First-principles data

A surface Al atom (bonded to 4 N, and to Ga of the adsorbate; 1.0 Å below the adsorbate-free surface's top heavy atom) beside reacted GaMe3 (split into CH3Ga (on Al and N) and 2 × CH3 (on Al)) on bare AlN(10-10) (coverage 1.08 per nm²) was studied in r²SCAN on r²SCAN+rVV10 geometries (remark: other products may be lower), where its Bader atomic charge q(Al) in the electronic ground state equals 2.40 e and its Al Bader charge (core-hole state, incl. hole charge) equals 2.70 e.
A surface Al atom (bonded to 6 O; 5.5 Å below the adsorbate-free surface's top heavy atom) beside reacted XeF2 (split into Xe (with no bond to the surface) and 2 × F (on Al)) on amorphous Al<sub>2</sub>O<sub>3</sub> surface at a coverage of 7.2 F atoms per nm² (surface concentration Γ = 0.90 nm⁻²) was studied in r²SCAN on r²SCAN+rVV10 geometries (remark: one small patch, and a learned potential made the glass; the surface is metastable, as it has a lower form; other products may be lower), where its Bader atomic charge q(Al) in the electronic ground state equals 2.52 e and its Al Bader charge (core-hole state, incl. hole charge) equals 2.97 e.